Simulation summary

With r²SCAN+D3(BJ), we obtain for CuS2C2O6F6 in P-1 (uniaxial [010] strain of -0.5%) a theoretical band gap Eg of 0.90 eV.

With GW (G0W0 from r²SCAN), we obtain for CsRb2ReO4 in I-4 a theoretical band gap Eg of 4.42 eV.

With PBEsol, we obtain for a sheet of In3GaTe4 (+0.75% uniaxial strain along the shortest lattice vector) a theoretical band gap Eg of 1.36 eV.

Calculations on Ag5HF4 in R-3m with r2SCAN yield a theoretical band gap Eg of 0.00 eV.

With LDA, we obtain for MoRh in P4/mmm ((001) biaxial strain, ε = -1.6%) a theoretical band gap Eg of 0.00 eV. Experiment gives unstrained MoRh (phase not stated) a band gap of 0 eV (a metal, no gap).

With HSE03, we obtain for ScHf2N3 in P-3m1 a theoretical band gap Eg of 0.00 eV.

Calculations on V4Rh4As3P in Pm (on the lattice of Nb4Rh4As3P) with HISS yield a theoretical band gap Eg of 0.00 eV.

Calculations on NiPtSi2 in Pmc2_1 (with the lattice vectors of IrPtSi2) with HISS yield a theoretical band gap Eg of 0.00 eV.

With LDA, we obtain for AgZnIn2 in R-3m ((0001) biaxial strain, ε = -1.2%) a theoretical band gap Eg of 0.00 eV.

Calculations on rock-salt yttrium nitride ((110) biaxial strain, ε = +0.8%) with r2SCAN yield a theoretical band gap Eg of 0.57 eV. Experimentally, unstrained YN (Fm-3m) has a band gap of 1.5 eV.

With HSE06, we obtain for monoclinic barium bismuthate in C2/m a theoretical band gap Eg of 0.92 eV.

Calculations on a sheet of SnTiS2Se2 with HSEsol yield a theoretical band gap Eg of 0.00 eV.